Within GFN1-xTB (tight binding), SiGe (space group P2$_{1}$/m, #11) (ε$_{biax}$ = +2.4% in the (001) plane, all other strains zero) is found to have an energy relative to the unstrained cell of 13.91 meV/atom and a mean in-plane stress, positive in tension of 3.732 GPa.

GaB$_{2}$P$_{3}$ (space group P3m1, #156) was studied in MACE-MPA-0 (machine-learned potential) (remark: without LO-TO splitting), where its highest zone-center phonon equals 624 cm-1.

HfZrSe4 (space group R-3m) (-1.5% biaxial strain in the (0001) plane) was studied in GGA-PBEsol, where its volume equals 20.7 Å³/atom.

Ta3Nb2C5 (space group C2/m) (+1% biaxial strain in the (001) plane) was studied in MACE-MPA-0 (machine-learned potential), where its volume equals 11.4 Å³/atom.

Within rSCAN, rock-salt barium oxide is found to have a volume of 21.5 Å³/atom.

PdIrFe$_{2}$ (space group P4/mmm, #123) (+0.8% (001) biaxial strain) was studied in GGA-PBE, where its lattice constant a equals 2.774 Å, its lattice constant c equals 7.106 Å, its density equals 12.46 g/cm³, its mean distance to the nearest neighbour equals 2.625 Å, its shortest distance from Pd to its first shell of neighbours equals 2.691 Å and its longest distance from Pd to its first shell of neighbours equals 2.774 Å.

Within rev-vdW-DF2, InBN2 (space group P-6m2) is found to have a formation energy of 1.15 eV/atom.

WMn (space group Cmmm) was studied in MACE-MPA-0 (machine-learned potential), where its volume equals 14.0 Å³/atom.

In$_{3}$Sc$_{4}$N$_{7}$ (space group C2/m, #12) was studied in optB88-vdW, where its electron effective mass equals 0.90 m_e.

NaBiF2Br2 (space group No. 99) ((001)-plane biaxial strain: +1%) was studied in GGA-PBEsol (remark: without LO-TO splitting), where its highest zone-center phonon equals 283 cm-1.

diphosphorus trisulfide (space group Pnma, #62) was studied in HSE06@PBE, where its calculated band gap equals 1.21 eV.

rutile tungsten dioxide (space group P4$_{2}$/mnm, #136) (+1.5% (001) biaxial strain) was studied in DFT-LDA, where its strain normal to the (001) plane equals -0.875 %.

CdZn3S2Se2 (space group P3m1) (at 4 GPa) was studied in Stillinger-Weber (force field), where its volume equals 21.3 Å³/atom.

Within DFT-LDA, α-sodium disulfide (-2% (0001) biaxial strain) is found to have a hole mass (harmonic mean over directions) of 0.988 m_e.

A 2D slab of MoSSe was studied in GGA-PBE (remark: without LO-TO splitting), where its highest zone-center phonon equals 417 cm-1.

Sn$_{2}$ZrHfPb$_{4}$O$_{12}$ (space group Amm2, #38) (+0.5% (100) biaxial strain) was studied in r²SCAN (remark: doubtful: it includes the strain energy of another functional's geometry), where its energy relative to the unstrained cell equals 0.100 meV/atom.